Crystal, Symmetry, Theory, Remark, Result
monoclinic HfTiZrSe4Te2, Cm, r2SCAN+D3(BJ), -, average volume per atom 26 Å³/atom
orthorhombic ordered Sn0.5Si0.5O2, C2221, PBEsol, without LO-TO splitting, ω_max(Γ) 1037 cm^-1